DFT results

Calculations on interstitial Nb in Sr2NbN3 (C2/c) with HSE06 yield a transition level ε(+3/+5) measured from the VBM of 1.16 eV, a transition level ε(+3/+5) measured down from the CBM of 2.20 eV, a transition level ε(+2/+3) measured from the VBM of 1.54 eV, a transition level ε(+2/+3) measured down from the CBM of 1.82 eV, a transition level ε(+1/+2) measured from the VBM of 1.84 eV and a transition level ε(+1/+2) measured down from the CBM of 1.52 eV.
Calculations on Sr at the Ag position in monoclinic CaAgSbTe$_3$ (P2$_1$/m) with r2SCAN+rVV10 with HSE06 band edges yield a transition level ε(-1/+1) measured from the VBM of 0.97 eV and a transition level ε(-1/+1) measured down from the CBM of 0.24 eV.
With HSE06, we obtain for Al vacancy in chalcopyrite InAlAs2 (I-42d) (remark: further charges may be stable) a transition level ε(-2/+1) measured from the VBM of 0.95 eV, a transition level ε(-2/+1) measured down from the CBM of 0.69 eV, a transition level ε(-3/-2) measured from the VBM of 1.17 eV and a transition level ε(-3/-2) measured down from the CBM of 0.47 eV.
With r2SCAN, we obtain for a pair made of W at the Hf position and Y at the Hf position in monoclinic ordered Hf$_{0.5}$Zr$_{0.5}$O$_2$ (Pc) (alloy in an ordered configuration) a transition level ε(0/+1) measured from the VBM of 2.65 eV, a transition level ε(-1/0) measured from the VBM of 3.00 eV and a transition level ε(-2/-1) measured from the VBM of 4.11 eV.
With r2SCAN with HSE06 band edges, we obtain for Co on Ge's site in K3Ge(OH)S3·H2O (P-1) a transition level ε(0/+1) measured from the VBM of 0.68 eV, a transition level ε(0/+1) measured down from the CBM of 3.60 eV, a transition level ε(-1/0) measured from the VBM of 1.81 eV, a transition level ε(-1/0) measured down from the CBM of 2.46 eV, a transition level ε(-2/-1) measured from the VBM of 3.13 eV and a transition level ε(-2/-1) measured down from the CBM of 1.15 eV.
With DD-RSH-CAM, we obtain for H in an interstitial position in tetragonal LiCuO (I4/mmm) a transition level ε(-1/0) measured from the VBM of 2.32 eV and a transition level ε(-1/0) measured down from the CBM of 0.78 eV.
With HSE06, we obtain for interstitial Li in Li3NbO4 (I-43m) (remark: further charges may be stable) a transition level ε(0/+1) measured from the VBM of 4.90 eV and a transition level ε(0/+1) measured down from the CBM of 0.74 eV.
Calculations on F at the O position in beta-aluminium titanate (Cmcm) (8f (0, 0.04, 0.62)) with HSE06 yield a transition level ε(0/+1) measured from the VBM of 3.62 eV and a transition level ε(0/+1) measured down from the CBM of 1.13 eV.
With r2SCAN with HSE06 band edges, we obtain for B on C's site in rhombohedral Al4C3 (R-3m) (site 3a at 0 0 0) a transition level ε(-1/0) measured from the VBM of 0.09 eV and a transition level ε(-1/0) measured down from the CBM of 2.07 eV.
Calculations on Mg at the La position in ZrCuSiAs-type LaZnAsO with HSE06 yield a transition level ε(-1/0) measured from the VBM of 0.01 eV and a transition level ε(-1/0) measured down from the CBM of 1.29 eV.
With DD-RSH-CAM, we obtain for an O vacancy in triclinic Rb$_2$In$_2$(Te$_4$O$_{10}$)(TeO$_3$)$_2$ (P$\bar{1}$) (Wyckoff site 2i, x = 0.27, y = 0.89, z = 0.15) (remark: further charges may be stable) a transition level ε(+1/+2) measured from the VBM of 2.79 eV, a transition level ε(+1/+2) measured down from the CBM of 2.94 eV, a transition level ε(0/+1) measured from the VBM of 3.24 eV and a transition level ε(0/+1) measured down from the CBM of 2.50 eV.
With HSE06, we obtain for Li on Ca's site in Ca2ZrO4 (Pbam) (remark: further charges may be stable) a transition level ε(0/+1) measured from the VBM of 0.47 eV, a transition level ε(0/+1) measured down from the CBM of 4.99 eV, a transition level ε(-1/0) measured from the VBM of 0.61 eV and a transition level ε(-1/0) measured down from the CBM of 4.85 eV.
Calculations on a Cu vacancy in orthorhombic CuHg$_2$InS$_4$ (Pmn2$_1$) with r2SCAN with HSE06 band edges yield a transition level ε(-1/0) measured from the VBM of 0.03 eV and a transition level ε(-1/0) measured down from the CBM of 0.69 eV.
With HSE06, we obtain for interstitial H in sulvanite Cu3NbTe4 (P-43m) a transition level ε(0/+1) measured from the VBM of 0.59 eV, a transition level ε(0/+1) measured down from the CBM of 0.93 eV, a transition level ε(-1/0) measured from the VBM of 0.76 eV and a transition level ε(-1/0) measured down from the CBM of 0.77 eV.
With HSE06, we obtain for H in an interstitial position in monoclinic RbTi$_2$Br$_9$ (P2/c) a transition level ε(0/+1) measured from the VBM of 1.87 eV, a transition level ε(0/+1) measured down from the CBM of 0.82 eV, a transition level ε(-1/0) measured from the VBM of 1.97 eV and a transition level ε(-1/0) measured down from the CBM of 0.73 eV.
Calculations on O at the As position in cubic ordered GaSb$_{0.75}$As$_{0.25}$ (P$\bar{4}$3m) with HSE06 yield a transition level ε(0/+1) measured from the VBM of 0.39 eV, a transition level ε(0/+1) measured down from the CBM of 0.07 eV, a transition level ε(-1/0) measured from the VBM of 0.41 eV and a transition level ε(-1/0) measured down from the CBM of 0.06 eV.
Calculations on Al at the Ge position in tetragonal germanium(IV) sulfide (P4$_2$/nmc) with r2SCAN+rVV10 with HSE06 band edges (remark: further charges may be stable) yield a transition level ε(-1/0) measured from the VBM of 0.78 eV and a transition level ε(-1/0) measured down from the CBM of 1.48 eV.
Calculations on a Se vacancy in tetragonal Ag$_2$BeSnSe$_4$ (I$\bar{4}$) with DD-RSH-CAM (remark: further charges may be stable) yield a transition level ε(+1/+2) measured from the VBM of 0.20 eV, a transition level ε(+1/+2) measured down from the CBM of 1.57 eV, a transition level ε(0/+1) measured from the VBM of 0.29 eV and a transition level ε(0/+1) measured down from the CBM of 1.48 eV.
With HSE06, we obtain for Cr at the Te position in trigonal YAlTeO$_6$ (P$\bar{3}$1c) (remark: further charges may be stable) a transition level ε(-3/-2) measured from the VBM of 3.86 eV, a transition level ε(-3/-2) measured down from the CBM of 1.78 eV, a transition level ε(-4/-3) measured from the VBM of 5.31 eV and a transition level ε(-4/-3) measured down from the CBM of 0.33 eV.
Calculations on a K vacancy in orthorhombic KBi$_2$CuS$_4$ (Cmc2$_1$) with r2SCAN with HSE06 band edges (remark: further charges may be stable) yield a transition level ε(-1/0) measured from the VBM of 0.19 eV and a transition level ε(-1/0) measured down from the CBM of 1.31 eV.
Calculations on Mg at the Al position in monoclinic Ca$_4$Al$_2$Si$_2$O$_{11}$ (C2) with HSE06 (remark: further charges may be stable) yield a transition level ε(0/+1) measured from the VBM of 0.67 eV, a transition level ε(0/+1) measured down from the CBM of 5.90 eV, a transition level ε(-1/0) measured from the VBM of 0.84 eV and a transition level ε(-1/0) measured down from the CBM of 5.73 eV.
With HSE06, we obtain for Cl at the O position in monoclinic CaBi$_2$O$_4$ (C2/m) (Wyckoff site 4i, x = 0.37, y = 0, z = 0.04) (remark: further charges may be stable) a transition level ε(-1/+1) measured from the VBM of 2.85 eV and a transition level ε(-1/+1) measured down from the CBM of 0.06 eV.
With HSE06, we obtain for Sb at the Sn position in rhombohedral Na$_3$Sn$_2$ClF$_6$ (R$\bar{3}$c) a transition level ε(0/+1) measured from the VBM of 3.11 eV, a transition level ε(0/+1) measured down from the CBM of 1.12 eV, a transition level ε(-1/0) measured from the VBM of 3.32 eV and a transition level ε(-1/0) measured down from the CBM of 0.91 eV.
Calculations on N at the O position in clinoenstatite (magnesium metasilicate) (on the 4e position, fractional coordinates 0.39, 0.22, 0.51) with HSE06 yield a transition level ε(0/+1) measured from the VBM of 1.06 eV, a transition level ε(0/+1) measured down from the CBM of 5.68 eV, a transition level ε(-1/0) measured from the VBM of 2.73 eV and a transition level ε(-1/0) measured down from the CBM of 4.01 eV.